First-principles data

3-atom Ru nucleus on low-cristobalite SiO2(101) covered with 4.9 NH2 per nm², lowest-energy 3D or upright configuration | r2SCAN+rVV10 (remark: may include a change of the surface itself; the surface is metastable, as it has a lower form) | shortest Ru-Ru bond length in the cluster: 2.36 angstrom | shortest distance to a surface N atom: 2.30 angstrom | cluster charge by Bader (QTAIM) partitioning: -0.06 e | Hirshfeld net spin population N↑ − N↓ of the cluster: 7.8 μ_B | E_adh (vs. isolated cluster at its as-adsorbed geometry, positive if bound): 2.14 eV
a 6-atom Ru cluster on bare monoclinic HfO2(-111), lowest flat-lying form | r2SCAN+rVV10 | shortest Ru-Ru bond length in the cluster: 2.24 angstrom | shortest distance to a surface O atom: 2.00 angstrom | cluster charge by Bader (QTAIM) partitioning: 0.27 e | Hirshfeld net spin population N↑ − N↓ of the cluster: 0.1 μ_B | E_adh (vs. isolated cluster at its as-adsorbed geometry, positive if bound): 8.11 eV
Ru cluster with 5 atoms on Cu(100), lowest-energy 3D or upright configuration | r2SCAN+rVV10 (remark: its magnetic state differs between methods) | shortest Ru-Ru bond length in the cluster: 2.43 angstrom | shortest distance to a surface Cu atom: 2.55 angstrom | cluster charge by Bader (QTAIM) partitioning: -0.05 e | Hirshfeld net spin population N↑ − N↓ of the cluster: 6.9 μ_B | E_adh (vs. isolated cluster at its as-adsorbed geometry, positive if bound): 10.79 eV
ruthenium cluster (n = 4) on a bare monoclinic-phase ZrO2(-111) substrate, lowest-energy 2D structure, lying flat | r2SCAN+rVV10 | shortest Ru-Ru bond length in the cluster: 2.28 angstrom | shortest distance to a surface O atom: 2.02 angstrom | cluster charge by Bader (QTAIM) partitioning: 0.31 e | Hirshfeld net spin population N↑ − N↓ of the cluster: 5.8 μ_B | E_adh (vs. isolated cluster at its as-adsorbed geometry, positive if bound): 5.87 eV
Ru cluster with 6 atoms on Rh(111), lowest-energy 2D structure, lying flat | GGA-PBEsol | shortest Ru-Ru bond length in the cluster: 2.48 angstrom | shortest distance to a surface Rh atom: 2.51 angstrom | cluster charge by Bader (QTAIM) partitioning: 0.49 e | Hirshfeld net spin population N↑ − N↓ of the cluster: 0.0 μ_B | E_adh (vs. isolated cluster at its as-adsorbed geometry, positive if bound): 18.08 eV
Ru_3/Si0.5Ge0.5(100)-(2×1) with each surface dimer atom capped by one H, lowest-energy configuration found, surface reaction allowed | r2SCAN+rVV10 (remark: may include a change of the surface itself; an atom lies within the surface; it reacts with the surface, and a lower structure may well be missing) | shortest Ru-Ru bond length in the cluster: 2.50 angstrom | shortest distance to a surface H atom: 1.58 angstrom | cluster charge by Bader (QTAIM) partitioning: -1.21 e | Hirshfeld net spin population N↑ − N↓ of the cluster: 0.0 μ_B | E_adh (vs. isolated cluster at its as-adsorbed geometry, positive if bound): 9.86 eV
TiN(100)-supported Ru_6 cluster (bare support), lowest-energy 2D structure, lying flat | r2SCAN+rVV10 | shortest Ru-Ru bond length in the cluster: 2.41 angstrom | shortest distance to a surface N atom: 1.98 angstrom | cluster charge by Bader (QTAIM) partitioning: -0.82 e | Hirshfeld net spin population N↑ − N↓ of the cluster: 0.0 μ_B | E_adh (vs. isolated cluster at its as-adsorbed geometry, positive if bound): 13.01 eV
ruthenium cluster (n = 2) on a graphene support, lowest-energy 2D structure, lying flat | r2SCAN+rVV10 | shortest Ru-Ru bond length in the cluster: 2.14 angstrom | shortest distance to a surface C atom: 2.19 angstrom | cluster charge by Bader (QTAIM) partitioning: 0.45 e | Hirshfeld net spin population N↑ − N↓ of the cluster: 4.0 μ_B | E_adh (vs. isolated cluster at its as-adsorbed geometry, positive if bound): 1.67 eV
a 3-atom Ru cluster on bare AlN(10-10), lowest heaped or upright form | r2SCAN+rVV10 | shortest Ru-Ru bond length in the cluster: 2.29 angstrom | shortest distance to a surface N atom: 2.11 angstrom | cluster charge by Bader (QTAIM) partitioning: -0.30 e | Hirshfeld net spin population N↑ − N↓ of the cluster: 5.8 μ_B | E_adh (vs. isolated cluster at its as-adsorbed geometry, positive if bound): 5.26 eV
TaC(100)-supported Ru_2 cluster (bare support), lowest-energy 2D structure, lying flat | r2SCAN+rVV10 | shortest Ru-Ru bond length in the cluster: 2.54 angstrom | shortest distance to a surface C atom: 1.88 angstrom | cluster charge by Bader (QTAIM) partitioning: -0.64 e | Hirshfeld net spin population N↑ − N↓ of the cluster: 1.4 μ_B | E_adh (vs. isolated cluster at its as-adsorbed geometry, positive if bound): 7.95 eV
RuO2(110)-supported Ru_2 cluster (bare support), lowest-energy 2D structure, lying flat | GGA-PBEsol (remark: the slab's magnetism may be an artefact) | shortest Ru-Ru bond length in the cluster: 2.41 angstrom | shortest distance to a surface O atom: 1.90 angstrom | cluster charge by Bader (QTAIM) partitioning: 1.31 e | Hirshfeld net spin population N↑ − N↓ of the cluster: 0.0 μ_B | E_adh (vs. isolated cluster at its as-adsorbed geometry, positive if bound): 7.10 eV
2-atom Ru cluster on bare NiSi(010), in the setting Pnma, whose b is the shortest axis, lowest-energy configuration found, surface reaction allowed | r2SCAN+rVV10 (remark: it reacts with the surface, and a lower structure may well be missing; the thin slab distorts; the surface is metastable, as it has a lower form) | shortest Ru-Ru bond length in the cluster: 2.95 angstrom | shortest distance to a surface Si atom: 2.28 angstrom | cluster charge by Bader (QTAIM) partitioning: -1.66 e | Hirshfeld net spin population N↑ − N↓ of the cluster: 0.0 μ_B | E_adh (vs. isolated cluster at its as-adsorbed geometry, positive if bound): 12.54 eV